Computed values

BaHfN2(001) covered by CdZnTe2(001) [zincblende (100)] by r2SCAN+rVV10 with HSE06 band edges → valence band step from the substrate to the film -0.07 eV, conduction band step from the substrate to the film -0.68 eV
Ta2N(10-10) deposited on tetragonal HfO2(001) by r2SCAN+rVV10 → minimum atom–atom distance between film and substrate 2.10 Å, interface dipole barrier -0.58 eV
HfS3(001) deposited on GeSb2Te4(0001) by r2SCAN+rVV10 → W_sep 0.28 J m-2, minimum atom–atom distance between film and substrate 3.76 Å, interface dipole barrier 0.00 eV
largely disordered RuTl on top of a-Al2O3, with 4.5 O/nm² at the interface by r2SCAN with HSE06 band edges (remark: a learned potential made the glass; doubtful) → p-type Schottky barrier height 3.675 eV
Ge(110) contacted by LaRh2 by r2SCAN with HSE06 band edges (remark: this method failed its lab check) → n-type Schottky barrier height 0.50 eV, p-type Schottky barrier height 0.16 eV
WSe2/GeH vdW heterojunction by r2SCAN+rVV10 with HSE06 band edges → conduction band step from the bottom layer to the top layer -0.356 eV
Ir(001)/CeO2(111) stack by r2SCAN+rVV10 → interfacial separation 1.64 Å
Cu2GeTe3(010) deposited on TiS3(001) by r2SCAN+rVV10 → minimum atom–atom distance between film and substrate 3.41 Å, interface dipole barrier -0.47 eV
CoAl(110) deposited on CuGaS2(101) by r2SCAN+rVV10 → minimum atom–atom distance between film and substrate 2.20 Å, interface dipole barrier -0.05 eV
Au(111)/Y2Si2O7(110) stack by r2SCAN+rVV10 → interfacial separation 2.42 Å
Ga2Se3(010) deposited on Mg2Si(110) by r2SCAN+rVV10 → W_sep 0.92 J m-2, minimum atom–atom distance between film and substrate 2.41 Å, interface dipole barrier 0.50 eV
Re on AlP(001) by r2SCAN with HSE06 band edges (remark: this method failed a lab check: a barrier's change between two contacts on one III–V crystal; this method failed a lab check: a barrier's change between two nitrides or other such compounds on Si or Ge) → n-type Schottky barrier height 0.59 eV, p-type Schottky barrier height 1.66 eV
P-1 Mg2V2O7(001) on P42/mnm MgF2(100) by r2SCAN+rVV10 with HSE06 band edges → valence band step from the substrate to the film 2.73 eV, conduction band step from the substrate to the film -2.68 eV
WSTe/GeSe vdW heterojunction by HSE06 with r2SCAN's spin-orbit shift → calculated bandgap of the bottom layer 1.819 eV, calculated bandgap of the top layer 1.649 eV
AlGaN2(000-1) contacted by TaC by r2SCAN with HSE06 band edges (remark: this method failed its lab check) → n-type Schottky barrier height 1.47 eV, p-type Schottky barrier height 2.72 eV
interstitial F atom at the Si0.75Ge0.25-on-Si(001) interface, areal density 1.69 × 10¹⁴ cm⁻² by DFT (r2SCAN) (remark: the alloy is an ordered stand-in) → ΔE_seg (bulk Si → interface) -0.04 eV, energy to transfer the dopant from the Si0.75Ge0.25 interior to the interface 0.00 eV, transfer energy from bulk Si to bulk Si0.75Ge0.25 -0.04 eV